Calculated properties

Q: What does SevenNet-l3i5+D3(BJ) (machine-learned potential) give for monoclinic Hf₂PtSe₃STe₂ in No. 8 (+3% biaxial strain in the (001) plane)?
A: The volume is 25.1 Å³ per atom.

Task: estimate the PET-OMat-S (machine-learned potential) result for Ga2Al3As4N in R3m.
Answer: lowest optical phonon at the zone centre (negative if imaginary) 44.03 cm⁻¹

Task: estimate the optB88-vdW result for monoclinic YHSeS in No. 6.
Answer: volume 22.9 Å³ per atom

Q: What does r²SCAN+rVV10 give for tetragonal intermetallic BaAuSn₃ in No. 107?
A: The formation energy is -0.59 eV per atom.

Task: estimate the optB86b-vdW result for CoCuAl4 in R-3m (on the lattice of PtCuAl4).
Answer: calculated band gap 0.00 eV

Task: estimate the GGA-PBEsol result for hexagonal intermetallic ScZrNi₄Ga₂ in No. 187.
Answer: bulk modulus 151 GPa

Q: What does GGA-PBEsol give for RbCaSbI6 in P312?
A: The volume is 46.7 Å³ per atom.

Task: estimate the HSE06+D3(BJ) result for monoclinic ordered GaTe₀.₇₅Se₀.₂₅ in No. 6.
Answer: calculated band gap 0.78 eV

Task: estimate the WC result for tetragonal ordered PdNiGe₀.₅Si₀.₅ in No. 99.
Answer: density of states within about 0.2 eV of the Fermi level 0.156 states/eV per atom

Q: What does GGA-PBEsol give for tetragonal NaAgCdSnO₄ in No. 82 (remark: without LO-TO splitting)?
A: The highest zone-center phonon frequency is 618 cm⁻¹.

Task: estimate the GGA-PBEsol result for tetragonal dinickel boride in No. 140 (+2% biaxial strain in the (001) plane, other dimensions held).
Answer: lowest optical phonon at the zone centre (negative if imaginary) 140.0 cm⁻¹

Q: What does PET-OMat-S (machine-learned potential) give for tetragonal Cu₂OSe in No. 122?
A: The volume is 15.4 Å³ per atom.

Q: What does HSE give for tetragonal intermetallic Y₃RhZn₂ in No. 123?
A: The lowest optical phonon at the zone centre (negative if imaginary) is 64.50 cm⁻¹.

Q: What does GGA-PBEsol give for monoclinic Bi₃SbIn₄O₁₂ in No. 6?
A: The mean electron effective mass is 0.61 electron masses.

Q: What does CAM-B3LYP give for tetragonal BiAlO₃ (bismuth aluminum oxide) in No. 99 (at 10 GPa)?
A: The volume is 10.5 Å³ per atom.

Q: What does GGA-PBEsol give for tetragonal intermetallic Y₃NbRu₄ in No. 123?
A: The bulk modulus is 150 GPa.